{"compound": "monoclinic CsLaSiS4", "space_group": "P21/m", "method": "r2SCAN meta-GGA", "r2SCAN gap without the coupling [eV]": 3.21}
{"compound": "monoclinic Ba3RhGa3", "space_group": "C2/m", "method": "r2SCAN meta-GGA", "elastic constant (C46) [GPa]": 2.2}
{"compound": "orthorhombic RaSr3Sn4O12", "space_group": "Amm2", "method": "r2SCAN meta-GGA", "nearest neighbours (Sn–O) [Å]": 2.04, "nearest neighbours (Sr–O) [Å]": 2.56, "nearest neighbours (Ra–O) [Å]": 2.81}
{"compound": "BiInSn2Te5", "space_group": "Cmc21", "method": "HSE06 hybrid DFT", "theoretical least direct gap [eV]": 1.43, "theoretical band gap with spin-orbit coupling [eV]": 0.80, "theoretical least direct gap with spin-orbit coupling [eV]": 0.80}
{"compound": "SrAg2BSe4", "space_group": "I222", "method": "r2SCAN meta-GGA", "nearest neighbours (B–Se) [Å]": 2.07, "nearest neighbours (Ag–Se) [Å]": 2.58, "nearest neighbours (Sr–Se) [Å]": 3.22}
{"compound": "hexagonal Hf6IrSe2", "space_group": "P-62m", "method": "r2SCAN meta-GGA", "unscreened plasma energy of free electrons [eV]": 3.55, "least unscreened plasma energy over polarisations [eV]": 1.81, "lowest plasmon [eV]": 20.13, "plasmonic quality −ε1/ε2 at 633 nm": 0.14, "sunlight absorbed by an opaque piece [%]": 40, "daylight through a 10 nm film [%]": 20}
{"compound": "Zr3Ga7", "space_group": "C2/m", "method": "r2SCAN meta-GGA", "interband ε2 (0.5 eV)": 48, "interband ε2 (0.75 eV)": 42, "interband ε2 (1 eV)": 44, "interband ε2 (1.25 eV)": 32, "interband ε2 (1.5 eV)": 27, "interband ε2 (2 eV)": 25}
{"compound": "monoclinic RhV3S8", "space_group": "C2", "method": "r²SCAN+rVV10", "magnetisation [T]": 0.11, "spin polarisation at Fermi level [%]": 100}
{"compound": "FeTaTe2", "space_group": "Cm", "method": "r²SCAN+rVV10", "energy above hull [meV/atom]": 98, "cohesive energy [eV/atom]": 4.79, "density [g/cm³]": 8.40, "formation energy with spin-orbit coupling [eV/atom]": -0.214}
{"compound": "monoclinic Na2TbHoS4", "space_group": "P2/m", "method": "r2SCAN meta-GGA", "volume [Å³ per atom]": 23}
{"compound": "orthorhombic LaIn2Sn2", "space_group": "Cmcm", "method": "r2SCAN meta-GGA", "field gradient Vzz (La) [×10²¹ V/m²]": 4.23, "field gradient's asymmetry (La)": 0.08, "quadrupole coupling size (La) [MHz]": 21.1, "highest NQR line (La) [MHz]": 4.52}
{"compound": "monoclinic RbYMnWO6", "space_group": "P21", "method": "r²SCAN+U shifted to the HSE06 gap", "refractive index at long wavelengths": 2.02, "electronic permittivity": 4.08, "refractive index at 589 nm": 2.08, "birefringence at long wavelengths": 0.090, "birefringence at 589 nm": 0.123, "Abbe number": 20}
{"compound": "tetragonal ZrTa4Ir5", "space_group": "P4/mmm", "method": "r2SCAN meta-GGA", "electrons per atom (filled shells, Zr 4d)": 3.1, "band centre from the Fermi level (filled shells, Zr 4d) [eV]": -2.56, "electrons per atom (filled shells, Ta 5d)": 3.9, "band centre from the Fermi level (filled shells, Ta 5d) [eV]": -3.06, "electrons per atom (filled shells, Ir 5d)": 7.9, "band centre from the Fermi level (filled shells, Ir 5d) [eV]": -3.40}
{"compound": "orthorhombic Sc3Ru2Si3", "space_group": "Cmcm", "method": "r2SCAN meta-GGA", "resistivity times mean free path along worst axis [×10⁻¹⁶ Ω m²]": 56.1}
{"compound": "triclinic C16H17NO2S", "space_group": "P-1", "method": "r²SCAN+rVV10", "theoretical band gap [eV]": 4.0}
{"compound": "trigonal Ag6SbO6", "space_group": "P-31c", "method": "r2SCAN meta-GGA", "formation energy [eV per atom]": -0.5}
{"compound": "V4Si4O13", "space_group": "P-1", "method": "HSE06 hybrid DFT", "sizes of the largest moments within atomic spheres (V) [μB]": 2.24}
{"compound": "hexagonal MgPd6As4", "space_group": "P-6m2", "method": "r2SCAN meta-GGA", "formation energy [eV per atom]": -0.4}
{"compound": "hexagonal YPt5", "space_group": "P6/mmm", "method": "r2SCAN meta-GGA", "interband ε2 (0.5 eV)": 66, "interband ε2 (0.75 eV)": 50, "interband ε2 (1 eV)": 54, "interband ε2 (1.25 eV)": 37, "interband ε2 (1.5 eV)": 28, "interband ε2 (2 eV)": 22}
{"compound": "monoclinic C13H17BrO5S", "space_group": "P21", "method": "r²SCAN+rVV10 shifted to the HSE06 gap", "refractive index at long wavelengths": 1.68, "electronic permittivity": 2.83, "refractive index at 589 nm": 1.71, "birefringence at long wavelengths": 0.124, "birefringence at 589 nm": 0.138, "Abbe number": 35}
{"compound": "monoclinic Pd4AuAl", "space_group": "C2/m", "method": "r2SCAN meta-GGA", "resistivity times mean free path along worst axis [×10⁻¹⁶ Ω m²]": 14.6}
{"compound": "CsRb2InSb2", "space_group": "Ibam", "method": "r²SCAN+rVV10", "nearest neighbours (In–Sb) [Å]": 2.92, "nearest neighbours (Rb–Sb) [Å]": 3.61, "nearest neighbours (Cs–Cs) [Å]": 3.79}
{"compound": "L21 Pd2MnIn", "method": "r2SCAN meta-GGA", "formation energy [eV per atom]": -0.6}
{"compound": "tetragonal ThRh2Si2", "space_group": "I4/mmm", "method": "r2SCAN meta-GGA", "mean Bader basin volume (Th) [Å³]": 20.6, "mean Bader basin volume (Rh) [Å³]": 18.1, "mean Bader basin volume (Si) [Å³]": 14.2}
{"compound": "EuBe2P2", "space_group": "P-3m1", "method": "r2SCAN meta-GGA", "reflectance (450 nm) [%]": 31, "reflectance (550 nm) [%]": 35, "reflectance (633 nm) [%]": 30, "reflectance (650 nm) [%]": 29}
{"compound": "monoclinic SrPdZrS3", "space_group": "P21/m", "method": "r2SCAN meta-GGA", "nearest neighbours (Pd–S) [Å]": 2.44, "nearest neighbours (Zr–S) [Å]": 2.50, "nearest neighbours (Sr–S) [Å]": 2.98}
{"compound": "monoclinic CaGeSi", "space_group": "P2/m", "method": "r2SCAN meta-GGA", "mean Bader basin volume (Ca) [Å³]": 14.8, "mean Bader basin volume (Ge) [Å³]": 28.1, "mean Bader basin volume (Si) [Å³]": 26.5}
{"compound": "rhombohedral LiV3I8", "space_group": "R-3m", "method": "r²SCAN+U+rVV10", "field gradient Vzz (Li) [×10²¹ V/m²]": -0.01, "field gradient Vzz (V) [×10²¹ V/m²]": -1.59, "field gradient's asymmetry (V)": 0.22, "quadrupole coupling size (V) [MHz]": 2.00, "highest NQR line (V) [MHz]": 0.426}
{"compound": "C9H17NO3", "space_group": "P21", "method": "r²SCAN+rVV10", "formation energy [eV per atom]": -0.4}
{"compound": "orthorhombic AcSnH", "space_group": "Cmcm", "method": "r2SCAN meta-GGA", "formation energy [eV per atom]": -0.8}
{"compound": "La11In6Ge4", "space_group": "I4/mmm", "method": "r2SCAN meta-GGA", "electrons per atom (filled shells, La 5d)": 2.0, "band centre from the Fermi level (filled shells, La 5d) [eV]": -1.57, "electrons per atom (filled shells, La 4f)": 0.1, "band centre from the Fermi level (filled shells, La 4f) [eV]": -1.02, "electrons per atom (filled shells, In 5s)": 1.2, "band centre from the Fermi level (filled shells, In 5s) [eV]": -5.18}
{"compound": "Y4NbN5", "space_group": "I4", "method": "r2SCAN meta-GGA", "absorption of a small sphere in water (400 to 700 nm) [μm²/μm³]": 13, "absorption of a small sphere in water (700 to 1350 nm) [μm²/μm³]": 26}